Simulation summary

The (110) surface of tetragonal Zn4Ag [I4/m, tetragonal] (13.0 Å slab) was studied in DFT-HSE06, where its electronic density of states near the Fermi level (within about 0.2 eV) equals 0.274 states/eV per atom.
Within DFT-r2SCAN, the (100) surface of tetragonal NiCo2Fe2 [I4mm, tetragonal] (6.1 Å slab) is found to have an electronic density of states near the Fermi level (within about 0.2 eV) of 0.707 states/eV per atom, an electron spin polarization in an energy window around E_F of -63.15 % and a largest single-site spin moment (m_max) of 3.130 Bohr magnetons.
Within DFT-PBEsol, the (100) surface of tetragonal RhScLaSi2 [I-4m2, tetragonal] (6.2 Å slab) is found to have an electronic density of states near the Fermi level (within about 0.2 eV) of 0.657 states/eV per atom.
The (110) surface of tetragonal Al2NiTa [P4/mmm, tetragonal] (8.0 Å slab) was studied in TASK, where its electronic density of states near the Fermi level (within about 0.2 eV) equals 0.403 states/eV per atom.